Calculated properties

* 4H-SiC, substitutional Ti impurity at the Si site adjacent to interstitial N, 4H polytype, charge +2, spin 1/2, on the quasi-cubic site of Si, about Cs symmetry, nucleus: Si with 1 N at 1.83 Å and 3 C at 1.83 to 1.88 Å, 1.83 Å from the atom with the most spin: DD-PBE0 on HSE06 geometries (remark: the isotropic part lacks core polarization) A_iso(²⁹Si) 10.4 MHz, anisotropic part b of the silicon-29 hyperfine interaction (where A∥ = a + 2b) 0.25 MHz
* Si, Ga on a lattice site adjacent to Te on a lattice site, charge 0, spin 1/2, about C3v symmetry, nucleus: Si with 4 Si at 2.36 Å, 4.48 Å from the atom with the most spin, mean of 3 alike, the higher in isotropic coupling's size of 2 such: r²SCAN on HSE06 geometries (remark: the cell is far too small for this state; sensitive to the k-mesh; the isotropic part lacks core polarization) A_iso(²⁹Si) -22.7 MHz, anisotropic part b of the silicon-29 hyperfine interaction (where A∥ = a + 2b) 0.09 MHz
* beta-Si3N4 (P63/m), Tc on Si's site, charge +1, spin 1, about Cs symmetry, nucleus: Si with 4 N at 1.71 to 1.75 Å, 3.13 Å from the atom with the most spin: PBEsol on HSE06 geometries (remark: the isotropic part lacks core polarization) A_iso(²⁹Si) -7.86 MHz, anisotropic part b of the silicon-29 hyperfine interaction (where A∥ = a + 2b) -1.11 MHz